MACE-MPA-0 (machine-learned potential) run on CaCuRuSi₂ (space group I-4m2, #119) finished: cell volume per atom = 17 A^3/atom
r2SCAN run on TaZn (space group P4/mmm, #123) finished: ρ_calc = 12.98 g/cm^3, average nearest-neighbor distance = 2.810 Å, cell parameter a = 2.821 Å, unit cell dimension c = 3.960 Å, average Ta-site bond length (12 nearest neighbors) = 2.814 Å
r2SCAN run on C15 TaCo₂ finished: cell parameter a = 6.754 Å, ρ_calc = 12.88 g/cm^3, average nearest-neighbor distance = 2.525 Å, average nearest-neighbor distance around Co (CN = 6) = 2.388 Å [observed: a = 6.752 Å (C15); TaCo2 (α, MgZn2 type, P63/mmc): density = 12.73 g/cm³ (X-ray density, X-ray diffraction)]
MACE-MPA-0 (machine-learned potential) run on MnRuRhGe (space group F-43m, #216) (remark: without LO-TO splitting) finished: highest optical phonon frequency at Γ = 232 cm-1
SevenNet-0 (machine-learned potential) run on CuSiAsSe (space group R3m, #160) finished: lowest q = 0 optical phonon frequency ν_opt (minus sign if imaginary) = 60.24 cm-1
r2SCAN run on TlInSe2O6F2 (space group Pm) finished: cell volume per atom = 16 A^3/atom
HSE06 run on BaAg₂Pb₂ (space group I4/mmm, #139) (remark: without LO-TO splitting) finished: highest optical phonon frequency at Γ = 120 cm-1
r2SCAN run on CuRh₂ (space group I4/mmm, #139) finished: ρ_calc = 11.36 g/cm^3, average nearest-neighbor distance = 2.630 Å, cell parameter a = 2.683 Å, unit cell dimension c = 10.94 Å, average Cu-site bond length (12 nearest neighbors) = 2.648 Å
PBEsol run on SbVO₄ (space group C2, #5) finished: highest zone-center phonon frequency of the computed cell = 873.1 cm-1
PBEsol run on BaAgI₅Br (space group P1, #1) (remark: doubtful: the average over energy may be far from the value at the Fermi level itself, and can even change the other way) finished: DOS within ~0.2 eV of EF = 0.526 states/eV per atom
TPSS run on In₂BiP (space group P-4m2, #115) finished: mixing enthalpy with respect to F-43m InP and F-43m InBi = 79.90 meV atom⁻¹
LDA run on HgZn3S3Se (space group R3m) finished: cell volume per atom = 21 A^3/atom